Computed values

HSE06 predicts that Cl in an interstitial position (Cl_i) in cubic boron monoarsenide [F-43m, cubic] (charge +1) (remark: from a small supercell, whose images affect the defect strongly) has a minimum chlorine–boron separation r_min of 1.75 Å, a minimum chlorine–arsenic separation r_min of 2.08 Å, a 2nd shortest Cl-B interatomic distance around Cl of 2.46 Å and a 2nd shortest Cl-As interatomic distance around Cl of 2.48 Å.